{"formula": "a 4-atom Co cluster on α-cristobalite SiO2(101) with 2.4 OSiMe3 and 2.4 OH per nm²", "case": "lowest heaped or upright form", "xc": "r²SCAN+rVV10", "remark": "may include a change of the surface itself; an atom lies within the surface", "shortest intracluster Co–Co distance [Å]": 2.20, "nearest-neighbor distance to a surface O atom [Å]": 1.95, "total Bader charge of the cluster [e]": 0.67, "net spin magnetization of the cluster by Hirshfeld partitioning [μB]": 8.0, "cluster adhesion energy referenced to the unrelaxed gas-phase cluster in its supported shape (positive means bound) [eV]": 2.27}
{"formula": "supported Co_2 cluster on bare m-WO₃(001)", "case": "most stable three-dimensional or standing geometry", "xc": "r²SCAN+rVV10", "remark": "an atom lies within the surface", "shortest intracluster Co–Co distance [Å]": 2.41, "nearest-neighbor distance to a surface O atom [Å]": 1.85, "total Bader charge of the cluster [e]": 1.95, "net spin magnetization of the cluster by Hirshfeld partitioning [μB]": 3.0, "cluster adhesion energy referenced to the unrelaxed gas-phase cluster in its supported shape (positive means bound) [eV]": 5.49}